DFT results

the aqueous cleavage of the Ga-P bond of GaCl2(H2O)-PH2 (a cluster model of GaP) by water (3 further explicit waters, in pure water, hydrolysis) was studied in LC-ωPBE-D3(BJ)/SMD//B3LYP-D4 (remark: this method missed its lab check; the change with temperature is unreliable; the metal has fewer neighbors than in many solids, so may react far more easily than its film; the metal may hold too few waters; ωB97M-V's barriers on metals are below measured ones), where its log10(k_Eyring/s⁻¹) per bond at 80 °C in pure water equals 5.4 and its log10(k_Eyring/s⁻¹) per bond at 160 °C in pure water equals 5.2.
The etch step (*O)3SiH + HF(g) → (*O)3SiF + H2(g) (HF replacing H) on α-cristobalite SiO2(101) with 4.9 Si-H per nm² (periodic slab with a lateral area of 1.63 nm²) was studied in rev-vdW-DF2//r²SCAN+rVV10 (remark: not checked against measurements), where its reactant adsorption energy (negative if bound) equals -0.29 eV, its relative energy of the separated products (separated reactants = 0) equals -1.37 eV, its relative energy of the adsorbed product state (separated reactants = 0) equals -1.44 eV and its energy required to desorb the volatile reaction product equals 0.06 eV.
Within harmonic transition-state theory on optB88-vdW//rev-vdW-DF2, COH(ads) → CO(ads) + H(ads) on NiAl(110) with mixed Al/Ni termination (remark: the same calculation in rev-vdW-DF2 missed its lab check on barriers) is found to have a base-10 logarithm of the forward reaction rate constant in s⁻¹ at 200 °C of 3.8, a base-10 logarithm of the forward reaction rate constant in s⁻¹ at 300 °C of 5.4, a base-10 logarithm of the forward reaction rate constant in s⁻¹ at 400 °C of 6.4 and a base-10 logarithm of the per-site reverse rate constant in s⁻¹ at 300 °C and unit coverages of -5.5.
the gas-phase reaction Mg(iPr)2 → Mg(iPr) + iPr was studied in PBE0-D3(BJ) (remark: not checked against measurements), where its reaction enthalpy for bond cleavage at 298 K equals 182.5 kJ mol⁻¹ and its entropy of reaction at 298 K and 1 bar equals 173 J/(mol K).
An O atom (bonded to 2 In and 1 Zn; 2.82 Å from the defect) at interstitial H (charge +1; as a hydroxyl; nearest metals Ga at 2.5 Å, Zn at 2.7 Å, In at 2.9 Å, Ga at 3.0 Å and In at 3.0 Å) in reduced-density amorphous InGaZnO4 (ρ = 5.24 g cm⁻³) was studied in DFT-r2SCAN (remark: such values missed their lab check; a learned potential made the glass), where its ¹⁷O quadrupole coupling constant (C_Q) equals 4.91 MHz and its electric field gradient asymmetry parameter equals 0.54.
H2 adsorbed on Ir(111) precovered with 5.8 I per nm² (1.03 nm² cell) was studied in rev-vdW-DF2 (remark: an adsorbed state may be short-lived; only a state on top of the layer, and a chemisorbed one may have been missed), where its d(H–H) in the adsorbate equals 0.76 Å.
Within PBE0-D3(BJ)//ωB97X-D3(BJ), the gas-phase dissociative ionization e⁻ + W(CO)4(NCMe) → W(CO)3(NCMe) + CO⁺ + 2 e⁻ (NCMe: acetonitrile) (remark: not checked against measurements) is found to have a thermochemical threshold Eth(0 K) of 15.94 eV.
w-GaN with 6.25% Hf and 2.08% compensating vacancies on the cation sublattice (zero stress, one Ga44Hf3N48 special quasirandom structure (SQS), single-domain) was studied in DFT-HSE06 (remark: the same calculation in r2SCAN+rVV10 missed its lab check), where its piezoelectric tensor component d33 equals 3.4 pm/V, its piezoelectric tensor component d31 equals -1.5 pm/V, its piezoelectric tensor component d15 equals -3.1 pm/V and its clamped-film piezoelectric coefficient d33,f along c equals 2.56 pm/V.